Simulation summary

a-SiO2 with a low mass density, one N2 molecule, at one cell's bottleneck, in a ring of 9 Si and 9 O atoms, centred 2.59 Å from the nearest atom of the undisturbed glass, closest contact N to O 2.79 Å, at the transition state / r2SCAN+rVV10 (remark: the glass is a bond-switching model; one of the path's saddles is unconfirmed, so the barrier may be too low) / net charge of the molecule from Bader analysis 0.00 e / internuclear distance of the molecule's bond 1.112 Å / greatest distance moved by any atom of the glass 0.19 Å / E_strain (glass) 0.06 eV